Calculated properties

| formula | space group | case | method | remark | result |
|---|---|---|---|---|---|
| N1 Ti1 | Fm-3m | (100) cleavage through a layer of substitutional Cr on Ti sites, 2.79 Cr per nm² or 1 per 4 primitive cells of the plane, neutral cell, cut between atomic planes 2.12 Å apart, with Ti and N outermost on both sides | RPBE on rescaled r2SCAN geometries | not checked against measurements | change in the relaxed work of separation per Cr atom (its segregation energy from the crystal to the new surface, negative if it embrittles) -0.09 eV; relative change in the relaxed work of separation (from the pure crystal's) -2.0 %; relaxed work of separation (both faces together) 2.00 J/m² |
| step (CH3)2NNH2* → N(CH3)2* + NH2* on the (110) surface of molybdenum precovered with 2.3 (Cp) per nm² | - | 1.75 nm² cell | harmonic transition-state theory on rev-vdW-DF2 | this method missed its lab check on clean surfaces' barriers; may be too fast, as any rise to the separated fragments isn't counted | log10 of the forward rate constant in s⁻¹ (200 °C) 12.0; log10 of the forward rate constant in s⁻¹ (300 °C) 12.3; log10 of the forward rate constant in s⁻¹ (400 °C) 12.4 |
| wurtzite Al0.67Sc0.33N(0001) film sandwiched between two Pt(111) electrodes under short-circuit boundary conditions | - | 8 cation planes thick, ordered alloy with zigzag chains of the rarer cation, fcc Pt strained to fit the film, abrupt single-domain model, polarized from bottom to top, with one N moved from the film's outermost layer into the electrode at the bottom interface, one per 55 Å², neutral cell, planes counted from the interface that the polarization points away from | r2SCAN+rVV10 | not checked against measurements; an electrode reconstructed | defect-induced band shift relative to the Fermi level in cation plane 7 -0.02 eV; defect-induced band shift relative to the Fermi level in cation plane 8 -0.01 eV |
| hydroxylated monoclinic ZrO2(001), with 7.5 bridging OH per nm², after replacing 5.6 OH per nm² by Cl | - | 1.07 nm² cell | r2SCAN+rVV10 | - | highest occupied level of the slab's upper half (relative to vacuum) -7.48 eV; lowest unoccupied level of the slab's upper half (relative to vacuum) -3.77 eV |
| gaseous Ru(CO)2(N2) | - | name: dicarbonyl(dinitrogen)ruthenium | G0W0@ωB97X-D3(BJ)//ωB97X-D3(BJ) | not checked against measurements | binding energy of occupied level 7 (counted from the highest, with levels of like energy grouped) 15.8 eV; binding energy of occupied level 8 (counted from the highest, with levels of like energy grouped) 16.7 eV; binding energy of occupied level 9 (counted from the highest, with levels of like energy grouped) 17.3 eV; binding energy of occupied level 10 (counted from the highest, with levels of like energy grouped) 18.4 eV; binding energy of occupied level 11 (counted from the highest, with levels of like energy grouped) 20.5 eV; binding energy of occupied level 12 (counted from the highest, with levels of like energy grouped) 34.1 eV |
| gaseous AlHMe2 | - | name: hydridodimethylaluminium (DMAH) | G0W0@ωB97X-D3(BJ)//ωB97X-D3(BJ) | - | binding energy of occupied level 1 (counted from the highest, with levels of like energy grouped) 10.3 eV |
| 4H-SiC | P63mc | beryllium incorporated on the silicon sublattice (Be_Si), 4H polytype, charge -1, spin 1/2, on the hexagonal site of Si, about Cs symmetry, nucleus: Si with 4 C at 1.86 to 1.90 Å, 1.86 Å from the atom with the most spin | DD-PBE0 on HSE06 geometries | - | net spin on the atom (in its Voronoi cell) 0.005 electrons |
| a-Ga2O3 | - | O atom (bonded to 3 Ga; 2.92 Å from the defect) at an O vacancy (charge 0; the missing O was bonded to 3 Ga; nearest metals Ga at 1.5 Å, Ga at 1.6 Å, Ga at 2.1 Å, Ga at 3.2 Å and Ga at 3.4 Å) | r2SCAN | not checked against measurements; a learned potential made the glass; with the core hole its sign may differ | initial-state O 1s binding-energy shift (relative to its element's mean in the defect-free film) -0.64 eV; initial-state O 1s binding-energy shift (relative to the same atom without the defect) -0.21 eV |
| (101)-oriented α-cristobalite SiO2 with a single-silanol surface concentration of 4.9 × 10¹⁴ cm⁻² | - | Y atom (in C10H10O3Y; bonded to 8 C, and to 2 O of the surface) of the adsorbed product of the step O-Y(C5H5)2* + O3 → O-Y(C5H5)(C5H5O3)* (earlier: YCp3 binds at O-H and loses Cp as CpH), coverage 0.61 per nm² | PBEsol ΔSCF on r2SCAN+rVV10 geometries | not checked against measurements; the product may have lower forms; less sure for a transition metal in a compound | core-level Y 3d5/2 binding-energy shift (relative to Y bonded to 15 C in gaseous YCp3) -0.21 eV |
| reactant-side complex (gas-phase protolysis, MoBr4 + N2H4 → Mo(NH2NH)Br3 + HBr) | - | triplet | ωB97M-V//ωB97X-D3(BJ) | not checked against measurements | enthalpy at 298 K relative to the separated reactants -115.1 kJ/mol |
| the gas-phase ligand exchange Ti(N(CH3)2)2Cl2 + BH3 → TiH(N(CH3)2)Cl2 + BH2N(CH3)2 | - | - | ωB97X-D3(BJ) | - | Ti-H distance (new bond in the first product) 1.67 Å; Ti-H Mayer bond order (new bond in the first product) 0.95; Hirshfeld charge on the Ti in the first product 0.43 e; B-N distance (new bond in the second product) 1.39 Å; B-N Mayer bond order (new bond in the second product) 1.45; Hirshfeld charge on the B in the second product 0.10 e |
| Ta(110) with a terrace F density of 0.8 per nm² | - | etch step *TaOF + *F → TaOF2(g) (the Ta is an adatom, and takes F from the terrace), 1.23 nm² cell | r2SCAN+rVV10 | not checked against measurements; its electronic state is in doubt; the product is barely a minimum | reaction energy (to the adsorbed products, before desorption) 0.66 eV |
| the reaction Ni(CH2CHCH2)(Cp)* + O* → Ni(Cp)* + CH2CHCH2O* on Ni(111) | - | - | rev-vdW-DF2 | this method puts whole depositions too far uphill | reaction energy (each species adsorbed separately) -0.84 eV |
| Al1 Mo3 | Pm-3n | scandium incorporated on the aluminum sublattice (Sc_Al), rich limits set by the pure elements or spontaneous vacancies, ignoring other compounds | RPBE on r2SCAN geometries | not checked against measurements | solution energy (Mo-rich, Sc from bulk Sc) 0.83 eV; solution energy (Al-rich, Sc from bulk Sc) 1.75 eV |
| bilayer of GaSe-type GaInS2 (S-In-Ga-S from the bottom) on SnS2 in AbC AbbA stacking | - | sites lettered from the bottom, anions in capitals, strained to a common lattice | optB86b-vdW | not checked against measurements | valence band maximum relative to the vacuum above -6.217 eV; conduction band minimum relative to the vacuum above -5.035 eV |
| reaction CN* → C* + N* on Al/Co-terminated CoAl(110) precovered with 3.3 I per nm² | - | 0.91 nm² cell | harmonic transition-state theory on optB88-vdW//rev-vdW-DF2 | the same calculation in rev-vdW-DF2 missed its lab check on clean surfaces' barriers | log10 of the forward rate constant in s⁻¹ (200 °C) -12.1; log10 of the forward rate constant in s⁻¹ (300 °C) -7.9; log10 of the forward rate constant in s⁻¹ (400 °C) -4.8; log10 of the backward rate constant in s⁻¹ (300 °C, per site at unit coverages) -3.8 |
| tetragonal BaTiO3 | - | lead incorporated on the titanium sublattice (Pb_Ti) | r2SCAN | the perfect host is probably unstable at 0 K | distance from the Pb atom to its nearest neighbour, O (charge 0) 2.11 Å; displacement of the Pb atom from the lattice site (charge 0) 0.09 Å; distance from the Pb atom to its nearest neighbour, O (charge -2) 2.27 Å; displacement of the Pb atom from the lattice site (charge -2) 0.05 Å |
| amorphous ternary oxide containing indium and gallium in a mole ratio of 2 to 1 | - | O atom (bonded to 3 In and 1 Ga; 3.94 Å from the defect) at an O vacancy holding one H (charge -1; as H on metal; the missing O was bonded to 2 In and 1 Ga; nearest metals Ga at 1.6 Å, In at 1.9 Å, In at 2.4 Å, In at 3.1 Å and Ga at 3.1 Å) | r2SCAN | such values missed their lab check; a learned potential made the glass; metals trap two of the electrons, and in HSE06 such forms are almost never as stable as charge +1; the sign means little, as η is near 1 | quadrupole coupling C_Q of ¹⁷O -1.73 MHz; field-gradient asymmetry η 0.92 |
| polar Pca2₁ HfO2 with cation-site fractions of 6.25% Al and 3.12% Mo | - | stress-free, one quasi-random Hf29Al2MoO64 cell, uniform polarization reversal with oxygen crossing the cation planes, through Pbcm | LDA | not checked against measurements | switching barrier 155.4 meV per formula unit; energy of the reversed state relative to the start, with the dopants left in place 11.3 meV per formula unit; spontaneous polarization (half the charge switched along c) 73.0 μC/cm² |
| Si(100)-(2×1) with one OH and one H coadsorbed on each dimer in a non-alternating arrangement along the row | - | F atom (bonded to Si of the surface; one of 2 alike) of reacted SF4 (split into F2S (with no bond to the surface) and 2 × F (on Si)), coverage 0.85 per nm² | HSE06 ΔSCF on r2SCAN+rVV10 geometries | not checked against measurements; the surface is metastable, as it has a lower form; other products may be lower | core-level F 1s binding-energy shift (relative to F bonded to S in gaseous SF4, a mean over 4 such atoms) -3.66 eV |
| a-In2O3 | - | O atom (bonded to 3 In; to 4 In without the defect; 3.34 Å from the defect) at an O vacancy with one H 2.6 Å away (charge -1; as H on metal; the missing O was bonded to 4 In; the metals nearest to the vacant site are In at 1.8 Å, In at 2.1 Å, In at 2.3 Å, In at 3.0 Å and In at 3.9 Å) | HSE06 on r2SCAN geometries | such values missed their lab check; a learned potential made the glass; it may ionize in a larger cell; metals trap two of the electrons, and in HSE06 such forms are almost never as stable as charge +1 | quadrupole coupling C_Q of ¹⁷O -2.14 MHz |
| bond-breaking step H2O* → OH* + hydrogen adatom on ruthenium (0001) with a preadsorbed CH2CHCH2 density of 2.9 nm⁻² | - | 1.02 nm² cell | rev-vdW-DF2 | this method missed its lab check on clean surfaces' barriers; it binds differently on the clean surface | energy of the transition state less that on the clean surface, both relative to the gas -0.05 eV |
| cubic Y2O3 | - | defect pair of an oxygen vacancy and hafnium incorporated on the yttrium sublattice (V_O–Hf_Y), charge 0, spin 1/2, on the Y site with 6 O at a mean 2.28 Å, about C1 symmetry, nucleus: O with 4 Y at 2.24 to 2.31 Å, 4.46 Å from the atom with the most spin | DD-PBE0 on HSE06 geometries | - | isotropic ¹⁷O hyperfine coupling a -7.72 MHz; axial ¹⁷O hyperfine coupling b (A∥ = a + 2b) -1.89 MHz; quadrupole coupling eQVzz/h of ¹⁷O -0.77 MHz; net spin on the atom (in its Voronoi cell) 0.037 electrons |
| amorphous indium gallium zinc oxide with an atomic ratio of In:Ga:Zn = 1:2:1 | - | In atom (bonded to 6 O; 3.14 Å from the defect) at interstitial H (charge +1; as a hydroxyl; nearest metals Ga at 2.4 Å, Ga at 2.5 Å, Zn at 2.9 Å, In at 3.1 Å and Ga at 3.2 Å) | r2SCAN | such values missed their lab check, which had only other elements; a learned potential made the glass | quadrupole coupling C_Q of ¹¹⁵In 127 MHz; field-gradient asymmetry η 0.50 |